According to HSE06 hybrid DFT, AgSnCl3 (space group R-3) has a calculated smallest direct gap of 3.896 eV.
At the HISS+SOC level, RhKCs2Cl6 (space group Fm-3m) shows a calculated smallest direct gap of 4.296 eV and a hole mass (harmonic mean over directions) of 4.531 m_e.
At the HSE06 hybrid DFT level, the (110) surface of In2GaAs3 (space group C2221) (17.0 Å film) shows a calculated smallest direct gap of 1.361 eV.
At the DFT (PBEsol) level, BiBaLi(11-20) (space group P63/mmc) (12.4 Å slab) shows a calculated smallest direct gap of 0.252 eV.
At the SOGGA level, ZrCaP2(11-20) (space group R3m) (5.7 Å slab) (remark: doubtful: the gap is so narrow that the bands may be crossed or inverted) shows a calculated smallest direct gap of 0.189 eV.
According to HSE03, ordered Ga0.4Al0.6P(100) (space group C2) (4.3 Å slab) has a calculated smallest direct gap of 1.555 eV.
According to HSE06 hybrid DFT, the (010) surface of ScInZnSe3 (space group P21/m) (5.8 Å film) has a calculated smallest direct gap of 2.010 eV.
According to HSE06 hybrid DFT, CdSiN2(110) (space group I-42d) (16.9 Å slab) has a calculated smallest direct gap of 2.821 eV.
At the WC level, chalcopyrite CuBSe2(110) (3.7 Å slab) shows a calculated smallest direct gap of 2.021 eV.
According to GAM, CaCs2Cl2I2 (space group I4/mmm) has a calculated smallest direct gap of 4.078 eV.
At the HSEsol level, the (100) surface of Mg3Hf2TiN6 (space group C2/m) (6.6 Å film) shows a calculated smallest direct gap of 1.846 eV.
According to rMS-RPBEl, AuNaSe2(010) (space group P21/c) (12.5 Å slab) has a calculated smallest direct gap of 0.295 eV.
At the sX-LDA level, ordered Mg0.5Zn0.5S (space group Pmc21) shows a calculated smallest direct gap of 3.421 eV.
According to HSEsol, a (11-20) film of Sr2AsI (~9 Å thick, indexed on the ordered crystal's axes, outermost As replaced by N) has a calculated smallest direct gap of 1.611 eV.
According to rev-vdW-DF2, a sheet of Sn4ZrS10 (space group C2/m) (layer count 2) has a calculated smallest direct gap of 1.230 eV.
Experiment gives Zn2SiO4 (willemite, R-3) a band gap of 5.4 eV. At the DFT (PBEsol) level, Zn2SiO4 (zinc orthosilicate) (space group I-42m) shows a calculated smallest direct gap of 3.126 eV.
According to HSE06 hybrid DFT, SnMgSr(100) (space group Pnma) (8.1 Å slab) (remark: doubtful: the gap is so narrow that the bands may be crossed or inverted) has a calculated smallest direct gap of 0.195 eV.
At the HSE06+D3 level, a sheet of SnHf4Se9Te (space group Cm) (1 layer thick) shows a calculated smallest direct gap of 1.090 eV.
According to evGW0@r2SCAN, CoPTe(100) (space group Pca21) (5.8 Å slab) has a calculated smallest direct gap of 0.715 eV.
At the rVV10 level, Cd2Pb4Se5Te (space group P-3m1) shows a calculated smallest direct gap of 0.366 eV.
According to r2SCAN+D3(BJ), a sheet of Sn3Nb2S6Se4 (space group Cm) (1 layer thick) has a calculated smallest direct gap of 0.383 eV.
At the PBEsol+D3 level, a (001) film of CaLiAs (approx. thickness 8 Å, Ba instead of the outermost Ca) shows a calculated smallest direct gap of 0.484 eV.
According to BEEF-vdW, SnCdO2 (space group P21/m) has a calculated smallest direct gap of 1.222 eV.
At the r2SCAN meta-GGA level, Ga2In2STe5 (space group Cm) shows a calculated smallest direct gap of 0.332 eV.
According to HSE06 hybrid DFT, the (010) surface of SrInClBr2 (space group P21/m) (14.1 Å film) has a calculated smallest direct gap of 4.060 eV.
At the HSE06 hybrid DFT level, the (001) facet of SrNiO3 (strontium nickelate) (space group Pnma) (5.3 Å slab) shows a calculated smallest direct gap of 1.380 eV.
According to optB86b-vdW, cubic elpasolite InKCs2Cl6(110) (15.4 Å slab) has a calculated smallest direct gap of 3.375 eV.
At the r2SCAN meta-GGA level, ordered Sn0.5Ge0.5Se (space group P21/c) shows a calculated smallest direct gap of 1.260 eV.
At the HSE06+D3 level, LiH2N (space group C2/c) shows a calculated smallest direct gap of 4.095 eV and a hole mass (harmonic mean over directions) of 1.229 m_e.
At the DFT (PBEsol) level, Cs2GeF2Cl4 (space group I4/mmm) shows a calculated smallest direct gap of 3.027 eV.
According to r2SCAN meta-GGA, Pb2BaF5I(100) (space group P4/nmm) (9.0 Å slab) has a calculated smallest direct gap of 3.569 eV.
According to HSE06 hybrid DFT, CsCaI3 (caesium calcium iodide) (space group R-3c) has a calculated smallest direct gap of 4.904 eV.